the barium strontium dysprosium oxide BaSrDy4O8 in Pmc21, No. 26 was studied in PBE0 (remark: 4f moments left out), where its magnetic moment per atom equals 0.00 μB per atom.
Within r2SCAN, gittinsite (CaZrSi2O7) is found to have a r2SCAN-calculated ε_inf of 3.17.
Within r2SCAN+rVV10, the molybdenum nickel silicide Mo9NiSi6 in I-42m, No. 121 is found to have a G of 118 GPa and a Young modulus of 308 GPa.
Within r2SCAN+rVV10, chalcopyrite AgGaS2 is found to have a lattice contribution to the thermal conductivity at 300 K, maximized over direction (Boltzmann equation, r2SCAN functional) of 0.97 W/(m·K) and a gain in phonon thermal conductivity at 300 K on removing isotope scattering (r2SCAN with a dispersion correction) of 0.65 %.
Within r2SCAN, an Ag2CO3(10-1) slab in P21/m, No. 11 is found to have an E_surf of 0.19 J/m^2.
Magnéli phase V9O17 was studied in r2SCAN+U (remark: the magnetic order is undecided), where its maximum magnetic moment on an individual atom equals 1.36 μB, its μ_0M_s equals 0.49 T and its lowest energy among non-FM spin configurations, referenced to FM equals 3 meV per magnetic atom.
Within r2SCAN, the iron silicide Fe3Si in Fm-3m, No. 225 is found to have a theoretical density of 7.34 g/cc, an energy above the convex hull of competing phases of 15 meV/atom and a cohesion energy of 4.87 eV/atom. When Fe3Si (Fm-3m) is measured, the density is 7.25 g/cm³ (D0_3, from lattice parameters).
Within phonons at Γ and the response to a field (r2SCAN), the Sr-Ca-Sn compound SrCaSn in Pnma, No. 62 is found to have a static relative permittivity supplied to AMSET of 23.0 and an effective phonon energy for polar optical scattering of 17 meV.
Within r2SCAN, Ti4NiBi2 in I4/mcm is found to have an average volume per atom of 19.4 Å³/atom.
PbBiO2Br in I4mm was studied in HSE06+D3, where its formation energy equals -1.22 eV/atom.
Within Boltzmann equation in r2SCAN, the manganese iron sulfide Mn3FeS6 in R-3, No. 148 (remark: without scattering by electrons or spins; metallic, and in good metals electrons carry most of the heat; the lattice part leaves out scattering by electrons, so may be too high) is found to have a lattice thermal conductivity anisotropy ratio κ_max/κ_min at 300 K (BTE, r2SCAN) of 1.45, a κ_lat along the lowest-conductivity axis (T = 300 K, BTE, r²SCAN) of 1.63 W/(m·K) and an average lattice thermal conductivity at 300 K (r2SCAN) of 2.12 W/(m·K).
Within r2SCAN+U, CaCu3Sn4O12 in Im-3 is found to have a G of 97 GPa and a Young modulus of 250 GPa.
the Nb-Ni-Ga compound Nb4NiGa in P4/mcc, No. 124 was studied in isotropic Eliashberg theory in r2SCAN, where its Tc from the isotropic Eliashberg equations using r2SCAN with any SOC correction applied equals 3.9 K.
La2N2S in C2/c, No. 15 was studied in r2SCAN, where its average volume per atom equals 19.1 Å³/atom.
Within r2SCAN, MgB2O4 in Pbcn, No. 60 is found to have a calculated energy band gap of 5.88 eV.
Within r2SCAN+U, for one domain at 0 K, the zinc manganese iron oxide ZnMnFe4O8 in F-43m, No. 216 is found to have an unsigned longitudinal piezoelectric modulus d in the c direction of 0.0 pC/N.